{"compound": "SrMnSi", "space_group": "P4/nmm", "method": "r2SCAN+rVV10", "largest atomic moment [μB]": 3.42, "magnetisation [T]": 0.00, "size of the spin polarisation at Fermi level [%]": 0.00, "lead of parallel spins over the best other order [meV per magnetic atom]": -8.9}
{"compound": "NaBaZrSbO₆", "space_group": "P4₂/mmc", "method": "DFT-r2SCAN", "volume [Å³ per atom]": 13.5}
{"compound": "dilithium tungstate", "space_group": "Fd3̄m", "system": "(100) slab", "method": "DFT-r2SCAN", "ionization potential [eV]": 7.83}
{"compound": "cesium orthoborate", "space_group": "R3̄c", "method": "DFT-r2SCAN", "shear modulus [GPa]": 6, "Young's modulus [GPa]": 18}
{"compound": "Mg2TlSn2As5", "space_group": "P-4", "method": "DFT-HSE06", "calculated band gap [eV]": 0.67}
{"compound": "YFe₁₁Al", "space_group": "P4/nmm", "method": "DFT-r2SCAN", "shear modulus [GPa]": 51, "Young's modulus [GPa]": 135}
{"compound": "ScHf9N12", "space_group": "C2/m", "method": "DFT-r2SCAN", "density [g/cm³]": 11.09, "energy above competing phases [meV/atom]": 18, "cohesive energy [eV/atom]": 7.31, "states at Fermi level [per eV per atom]": 0.19}
{"compound": "PtAg₃", "space_group": "Pm3̄m", "method": "DFT-r2SCAN", "formation energy [eV per atom]": -0.02}
{"compound": "barium fluorotitanate", "space_group": "R3̄m", "method": "DFT-r2SCAN", "shear modulus [GPa]": 27, "Young's modulus [GPa]": 70}
{"compound": "Y₆WO₁₂", "space_group": "R3̄", "system": "neutral vacant W site (Va_{W}), under tungsten-rich conditions", "method": "DFT-r2SCAN", "formation energy [eV]": 15.97}
{"compound": "Bi₂Ge₂S₅", "space_group": "P3̄m1", "method": "vdW-DF3-opt2", "density [g/cm³]": 5.75, "energy above competing phases [meV/atom]": 40}
{"compound": "V₂W₇N₁₀", "space_group": "P4/mbm", "method": "DFT-r2SCAN", "formation energy [eV per atom]": -0.60}